First-principles data

HfTiTa2Nb2C6 in P3m1, No. 156, +2.4% uniaxial deformation along [0001], cell otherwise fixed | PET-OMat-S (machine-learned potential) | E_strained − E_unstrained 9.224 meV per atom | uniaxial stress (+ tensile, − compressive) 10.70 GPa